According to DFT-r2SCAN, La4AuIn3 (space group #123) has a worst-axis ρ_0λ of 21.8 ×10⁻¹⁶ Ω m² and a transport spin polarization of -5 %.
According to DFT-r2SCAN, CaYMg2 (space group #123) has a worst-axis ρ_0λ of 27.6 ×10⁻¹⁶ Ω m².
According to DFT-r2SCAN, TiPdGe (space group #189) has a worst-axis ρ_0λ of 67.2 ×10⁻¹⁶ Ω m².
At the DFT-r2SCAN level, NbWMo2 (space group #123) shows a worst-axis ρ_0λ of 8.56 ×10⁻¹⁶ Ω m².